We ran r²SCAN on hexagonal In₃RhMg₃Ge₂ in #189 and found that its resistivity times mean free path along worst axis is 22.6 ×10⁻¹⁶ Ω m².

We ran r²SCAN on trigonal Co₂Fe₇ in #164 and found that its resistivity times mean free path along worst axis is 12.1 ×10⁻¹⁶ Ω m² and its spin polarisation of current is 68 %.

We ran r²SCAN on Ba5Sr2In5 in R-3m and found that its resistivity times mean free path along worst axis is 52.5 ×10⁻¹⁶ Ω m².

We ran r²SCAN on hexagonal Ru₆ScP₄ in #187 and found that its resistivity times mean free path along worst axis is 43.7 ×10⁻¹⁶ Ω m².

When YRhSi3 in Cmmm is calculated with r²SCAN, the resistivity times mean free path along worst axis is 28.3 ×10⁻¹⁶ Ω m².

When orthorhombic AlMg₃ in #44 is calculated with r²SCAN, the resistivity times mean free path along worst axis is 10.3 ×10⁻¹⁶ Ω m².

When trigonal In₃AgLa₂ in #156 is calculated with r²SCAN, the resistivity times mean free path along worst axis is 242 ×10⁻¹⁶ Ω m².

We ran r²SCAN+rVV10 on orthorhombic SnLaSb in #63 and found that its resistivity times mean free path along worst axis is 34.9 ×10⁻¹⁶ Ω m².

We ran r²SCAN on Y6Se2S3 in R-3m and found that its resistivity times mean free path along worst axis is 27.6 ×10⁻¹⁶ Ω m² and its spin polarisation of current is 2 %.

We ran r²SCAN on tetragonal Al₅AgFe₄ in #123 and found that its resistivity times mean free path along worst axis is 53.0 ×10⁻¹⁶ Ω m².

When orthorhombic GaScY in #62 is calculated with r²SCAN, the resistivity times mean free path along worst axis is 48.8 ×10⁻¹⁶ Ω m² and the spin polarisation of current is 36 %.

We ran r²SCAN on tetragonal Al₄RhGe in #141 and found that its resistivity times mean free path along worst axis is 17.7 ×10⁻¹⁶ Ω m².

When monoclinic In₃AgSr₃ in #12 is calculated with r²SCAN, the resistivity times mean free path along worst axis is 70.0 ×10⁻¹⁶ Ω m².

When tetragonal PtRu₂Y₃ in #123 is calculated with r²SCAN, the resistivity times mean free path along worst axis is 18.7 ×10⁻¹⁶ Ω m².

We ran r²SCAN on Y3Sc2Mg in P4/mmm and found that its resistivity times mean free path along worst axis is 49.5 ×10⁻¹⁶ Ω m² and its spin polarisation of current is -14 %.

When trigonal GaBiSbO₆ in #163 is calculated with r²SCAN, the resistivity times mean free path along worst axis is 32.7 ×10⁻¹⁶ Ω m².

When rhombohedral Ti₃MnCu₂Se₈ in #166 is calculated with r²SCAN, the resistivity times mean free path along worst axis is 56.9 ×10⁻¹⁶ Ω m² and the spin polarisation of current is 89 %.

We ran r²SCAN on Ba2HoCu4O8 in Cmmm and found that its resistivity times mean free path along worst axis is 702 ×10⁻¹⁶ Ω m².

We ran r²SCAN on La3Cu4Au2 in C2/m and found that its resistivity times mean free path along worst axis is 18.9 ×10⁻¹⁶ Ω m².

When Ca2Cu4InGa3 in P-4m2 is calculated with r²SCAN, the resistivity times mean free path along worst axis is 24.6 ×10⁻¹⁶ Ω m².

When monoclinic Au₂Pd₂Mg in #12 is calculated with r²SCAN, the resistivity times mean free path along worst axis is 17.2 ×10⁻¹⁶ Ω m².

We ran r²SCAN on tetragonal RhMn₂Si in #119 and found that its resistivity times mean free path along worst axis is 23.7 ×10⁻¹⁶ Ω m².

We ran r²SCAN+U on tetragonal Cu₂AsO₄ in #141 and found that its resistivity times mean free path along worst axis is 486 ×10⁻¹⁶ Ω m² and its spin polarisation of current is -100 %.

When Hf2InB in P63/mmc is calculated with r²SCAN, the resistivity times mean free path along worst axis is 39.7 ×10⁻¹⁶ Ω m².

We ran r²SCAN on orthorhombic TiEuN₂ in #59 and found that its resistivity times mean free path along worst axis is 339 ×10⁻¹⁶ Ω m² and its spin polarisation of current is -28 %.

When orthorhombic SnPt₂Sc in #59 is calculated with r²SCAN, the resistivity times mean free path along worst axis is 24.3 ×10⁻¹⁶ Ω m².

When orthorhombic Pt₂MoGeSi₂ in #26 is calculated with r²SCAN, the resistivity times mean free path along worst axis is 45.9 ×10⁻¹⁶ Ω m².

When orthorhombic Ga₂InLa₆ in #71 is calculated with r²SCAN, the resistivity times mean free path along worst axis is 64.1 ×10⁻¹⁶ Ω m².

We ran r²SCAN on orthorhombic Cu₅Ni₅Sr₂ in #47 and found that its resistivity times mean free path along worst axis is 17.7 ×10⁻¹⁶ Ω m² and its spin polarisation of current is 26 %.

When tetragonal Ni₉Mn₂Ta in #123 is calculated with r²SCAN, the resistivity times mean free path along worst axis is 28.2 ×10⁻¹⁶ Ω m² and the spin polarisation of current is 25 %.

When tetragonal AlGa₅Mg in #123 is calculated with r²SCAN, the resistivity times mean free path along worst axis is 9.19 ×10⁻¹⁶ Ω m².

When monoclinic ZrHf₂Sc₃ in #11 is calculated with r²SCAN, the resistivity times mean free path along worst axis is 19.5 ×10⁻¹⁶ Ω m².